DFT (PBEsol) run on CaRuPb2O6 in R-3, +4.5% uniaxial strain along [1-100], other dimensions held finished: N(E) within ~0.2 eV of EF = 0.382 states/eV per atom, DOS spin polarization near EF = 32.18 %, highest spin moment of any atom = 0.898 μB, ΔE vs. the undeformed cell = 12.79 meV/atom, uniaxial stress (tension positive) = 6.145 GPa
DFT (PBEsol) run on MoRh2Pt in Pmm2, +1.5% uniaxial strain along [010] finished: N(E) within ~0.2 eV of EF = 1.059 states/eV per atom, average Fermi velocity = 3.586 10⁵ m/s, ΔE vs. the undeformed cell = 3.861 meV/atom, uniaxial stress (tension positive) = 5.731 GPa